ZrNiSi₂ [Pmn2₁, #31], +0.8% (001) biaxial strain | LDA | electronic density of states near the Fermi level (within about 0.2 eV): 0.268 states/eV per atom | E_strain: 1.734 meV per atom | half-trace of the in-plane stress tensor (compression negative): 2.588 GPa
W₃GaC [Pm3̄m, #221], at the lattice parameters of Mn₃GaC | GGA-PBE | electronic density of states near the Fermi level (within about 0.2 eV): 0.457 states/eV per atom
Ag₂In₂Sn [Cm, #8], -1% (100) biaxial strain | GGA-PBE (remark: doubtful: the k-mesh, or the interpolation on it, may be too coarse) | electronic density of states near the Fermi level (within about 0.2 eV): 0.391 states/eV per atom
FeIrPt2 [Fm-3m] | r²SCAN | electronic density of states near the Fermi level (within about 0.2 eV): 1.031 states/eV per atom | ⟨vF⟩: 3.321 10⁵ m/s | electron spin polarization in an energy window around EF: -7.63 % | highest spin magnetic moment among all atomic sites: 3.341 Bohr magnetons
Zr₂CB [P4/mmm, #123], at the lattice parameters of Zr₂CN | revPBE | electronic density of states near the Fermi level (within about 0.2 eV): 0.315 states/eV per atom | ⟨vF⟩: 7.406 10⁵ m/s
HgSnSiO [R3m, #160] | r2SCAN+D3(BJ) | electronic density of states near the Fermi level (within about 0.2 eV): 0.121 states/eV per atom
L10 NiFe [P4/mmm, #123], starting from the P4/mmm structure | GGA-PBEsol | electronic density of states near the Fermi level (within about 0.2 eV): 0.627 states/eV per atom | ⟨vF⟩: 4.506 10⁵ m/s | electron spin polarization in an energy window around EF: -30.37 % | highest spin magnetic moment among all atomic sites: 2.522 Bohr magnetons | total-energy difference E − E_P6̄m2: -68.80 meV per atom [experiment: Fe0.5Ni0.5 (alloy, Fm-3m): ordered moment = 2.54 μB (single crystal, for Fe, 300 K, disordered, neutron scattering)]
MnFeCo₃Pd₃ [Pmmm, #47], under +3% shear between [100] and [001] | optB88-vdW | electronic density of states near the Fermi level (within about 0.2 eV): 1.183 states/eV per atom | electron spin polarization in an energy window around EF: -13.76 % | highest spin magnetic moment among all atomic sites: 2.909 Bohr magnetons
ordered Sn₀.₁Si₀.₄Ge₀.₅ [R3m, #160] | GGA-PBE | electronic density of states near the Fermi level (within about 0.2 eV): 0.056 states/eV per atom
GeBiInTe₄, ultrathin sheet | GGA-PBEsol | electronic density of states near the Fermi level (within about 0.2 eV): 0.321 states/eV per atom
CoNiSi₂ [Pmm2, #25] | LDA | electronic density of states near the Fermi level (within about 0.2 eV): 0.469 states/eV per atom | ⟨vF⟩: 3.267 10⁵ m/s | highest spin magnetic moment among all atomic sites: 0.000 Bohr magnetons
HfTi₂NbN₄ [P4mm, #99], -1.5% (100) biaxial strain | GGA-PBEsol | electronic density of states near the Fermi level (within about 0.2 eV): 0.388 states/eV per atom | E_strain: 8.608 meV per atom | half-trace of the in-plane stress tensor (compression negative): -8.910 GPa
B1 hafnium monocarbide, -0.5% (110) biaxial strain | GGA-PBEsol | electronic density of states near the Fermi level (within about 0.2 eV): 0.144 states/eV per atom | E_strain: 1.074 meV per atom | half-trace of the in-plane stress tensor (compression negative): -2.842 GPa
BiCrS2Br2 [Pmm2], +3.6% uniaxial strain along [010] | vdW-DF2 | electronic density of states near the Fermi level (within about 0.2 eV): 0.251 states/eV per atom | electron spin polarization in an energy window around EF: 97.18 % | highest spin magnetic moment among all atomic sites: 3.224 Bohr magnetons
ordered Sn₀.₅Ge₀.₂₅Si₀.₂₅ [Pmm2, #25], -0.5% (001) biaxial strain | GGA-PBEsol | electronic density of states near the Fermi level (within about 0.2 eV): 0.056 states/eV per atom
PbBi₅ [P6̄2m, #189], external pressure of 3 GPa | PBE+D3 (remark: doubtful) | electronic density of states near the Fermi level (within about 0.2 eV): 0.532 states/eV per atom
ZrMoSe₄, ultrathin sheet | GGA-PBE | electronic density of states near the Fermi level (within about 0.2 eV): 0.547 states/eV per atom
NbW₂PdSi₅ [Cm, #8] | GGA-PBEsol | electronic density of states near the Fermi level (within about 0.2 eV): 0.430 states/eV per atom
TiNbC₂ [P4/mmm, #123] | r²SCAN | electronic density of states near the Fermi level (within about 0.2 eV): 0.310 states/eV per atom | ⟨vF⟩: 6.557 10⁵ m/s | Hill shear modulus: 208.8 GPa | polycrystalline Young's modulus (Hill): 505.3 GPa | c11: 563.1 GPa | c12: 173.6 GPa
face-centered cubic ruthenium metal | rSCAN | electronic density of states near the Fermi level (within about 0.2 eV): 1.050 states/eV per atom | E − E_hcp: 128.6 meV per atom
LiFeS₂ [P3̄m1, #164] | GGA-PBE | electronic density of states near the Fermi level (within about 0.2 eV): 0.838 states/eV per atom | ⟨vF⟩: 1.292 10⁵ m/s | electron spin polarization in an energy window around EF: -95.02 % | highest spin magnetic moment among all atomic sites: 0.891 Bohr magnetons
Ru2FeV [Fm-3m] | revPBE | electronic density of states near the Fermi level (within about 0.2 eV): 0.798 states/eV per atom | ⟨vF⟩: 3.110 10⁵ m/s | electron spin polarization in an energy window around EF: -5.78 % | highest spin magnetic moment among all atomic sites: 3.046 Bohr magnetons
HfPtSi₂ [Pmmm, #47], at the lattice parameters of TiPtSi₂ | SCAN | electronic density of states near the Fermi level (within about 0.2 eV): 0.418 states/eV per atom | ⟨vF⟩: 6.213 10⁵ m/s
PtAg₃ [Pm3̄m, #221] | GGA-PBEsol | electronic density of states near the Fermi level (within about 0.2 eV): 0.338 states/eV per atom | ⟨vF⟩: 8.418 10⁵ m/s | Hill shear modulus: 40.56 GPa | polycrystalline Young's modulus (Hill): 111.8 GPa | c11: 181.8 GPa | c12: 139.0 GPa